DFT results

Task: estimate the DD-PBE0 on HSE06 geometries result for a substitutional Mo impurity at the Al site in wurtzite aluminum nitride (charge +2, spin 1/2, about Cs symmetry, nucleus: Mo with 4 N at 1.88 to 1.95 Å, part of the defect and with the most spin) (remark: not checked against measurements).
Answer: quadrupole coupling eQVzz/h of ⁹⁵Mo -6.13 MHz